First-principles data

- CoPt3 (space group P4/mmm), (110) surface, 7.7 Å film: MS-PBEl (remark: doubtful) magnetic moment per atom 0.7 Bohr magnetons per atom
- MnNiF6 (space group R-3, no. 148): DFT (r2SCAN) magnetic moment per atom 0.6 Bohr magnetons per atom; vs expt.: saturation moment per atom 0.569 μB (LiSbF6 type, 4.2 K, magnetization vs 1/H)
- MnPtF6 (space group R-3, no. 148): r2SCAN+rVV10 (remark: not the ground state) magnetic moment per atom 0.6 Bohr magnetons per atom
- Hf2VS4Se2 (space group C2/m, no. 12): rVV10 magnetic moment per atom 0.1 Bohr magnetons per atom
- hexagonal UPt3: r2SCAN-L magnetic moment per atom 0.4 Bohr magnetons per atom
- (10-11)-oriented Fe3GaAl surface (space group R-3m, no. 166), 8.3 Å thick film: DFT (r2SCAN) magnetic moment per atom 1.4 Bohr magnetons per atom
- PtNi2, (010) thin film, ≈11 Å thick, Ni → Pd substitution at the outermost Ni sites: hybrid DFT (HSE06) (remark: doubtful: the cells may be in different spin or electronic states, so their differences needn't come from the stated change) magnetic moment per atom 0.7 Bohr magnetons per atom
- Sr2FeRuO6 (space group Fm-3m, no. 225): DFT (PBEsol) magnetic moment per atom 0.6 Bohr magnetons per atom
- IrCo2Al, (110) thin film, ≈7 Å thick, Al → Ga substitution at the outermost Al sites: DFT (PBEsol) magnetic moment per atom 0.2 Bohr magnetons per atom
- MnNi2Zn (space group Fm-3m), (110) surface, 6.0 Å film: HISS magnetic moment per atom 1.4 Bohr magnetons per atom
- RuCo2GeSi2 (space group P4mm), (110) surface, 4.1 Å film: DFT (r2SCAN) magnetic moment per atom 0.3 Bohr magnetons per atom
- (101)-oriented ZrMnGe2 surface (space group P4/nmm, no. 129), 10.4 Å thick film: DFT (r2SCAN) (remark: doubtful) magnetic moment per atom 0.9 Bohr magnetons per atom
- FePd8Cu2 (space group C2/m): DFT (PBEsol) magnetic moment per atom 0.5 Bohr magnetons per atom
- Fe3Ge (space group Pm-3m): vdW-DF-cx magnetic moment per atom 1.6 Bohr magnetons per atom; vs expt.: saturation moment per atom 1.65 μB (cubic L1_2 (ε1), 0 K)
- Ba3Cu2O5, (010) film, about 8 Å thick (on the ordered crystal's own axes), with Pb for the outermost Ba: DFT (PBEsol) magnetic moment per atom 0.1 Bohr magnetons per atom
- Ni3Ag5 (space group Cmmm, no. 65): DFT (r2SCAN) magnetic moment per atom 0.1 Bohr magnetons per atom
- (100)-oriented RbCrI3 surface (space group C2/m, no. 12), 20.4 Å thick film: DFT (r2SCAN) magnetic moment per atom 0.8 Bohr magnetons per atom
- Ni5Co3Cu3 (space group Cm, no. 8): mBEEF magnetic moment per atom 0.8 Bohr magnetons per atom
- NbV2Ga2, (001) thin film, ~10 Å thick ({110} of the parent tetragonal lattice), outermost V replaced by Ti: HSE12s (remark: doubtful) magnetic moment per atom 0.5 Bohr magnetons per atom
- SrCuMnTe3 (space group P21/m, no. 11): PBEsol+SOC magnetic moment per atom 0.7 Bohr magnetons per atom
- MnFeAl (space group I4mm, no. 107): HSE12 magnetic moment per atom 2.0 Bohr magnetons per atom
- (110)-oriented Mn2As surface (space group F-43m, no. 216), 5.8 Å thick film: DFT-LDA (remark: doubtful) magnetic moment per atom 0.3 Bohr magnetons per atom
- (10-10)-oriented NbCo2 surface (space group P63/mmc, no. 194), 4.1 Å thick film: DFT (r2SCAN) magnetic moment per atom 1.0 Bohr magnetons per atom
- MgFe3C (space group Pm-3m, no. 221): vdW-DF-C09 magnetic moment per atom 0.8 Bohr magnetons per atom